Computed values

Crystal, Space group, Case, Theory, Result, measured
Ca2Ti3O8, C2/m, -, Boltzmann equation in r2SCAN, "wave-like tunneling fraction of the lattice thermal conductivity at 300 K from the Boltzmann transport equation with r2SCAN 27.33 %; κ_L anisotropy (max/min) at 300 K from the r²SCAN phonon BTE 1.20; smallest principal value of the lattice thermal conductivity tensor at 300 K from the Boltzmann transport equation with r²SCAN 2.62 W m-1 K-1; average phonon broadening relative to mode frequency at 300 K from the BTE with the r2SCAN functional 7.24 %; BTE-calculated mean phonon thermal conductivity κ_ph at 300 K using the r²SCAN functional 2.91 W m-1 K-1; r²SCAN κ_l,avg at T = 300 K and grain size d = 20 nm 1.96 W m-1 K-1", -
pyrite-type tin dioxide, Pa-3, -, HSE06, enthalpy of formation -1.57 eV atom⁻¹, "SnO2 (cassiterite, P42/mnm): formation enthalpy = -581 kJ/mol (298 K)"
Sr7In3N2, Cmmm, (151) surface, PBEsol, surface energy per unit area 0.64 J m-2, -
Bi2SbSe4, C2/m, -, r2SCAN+rVV10, mean atomic volume 30.1 Å^3/atom, -